compound	symmetry	method	Debye temperature (elastic) [K]
Sc4PAsSb2	P2/m	hybrid DFT (HSE06)	373.7
WTi4	C2/m	HSE03	363.9
Mo3RhAl4	Cmmm	DFT (PBEsol)	441.9
CsNaLi2Te2	P4mm	DFT (PBEsol)	141.8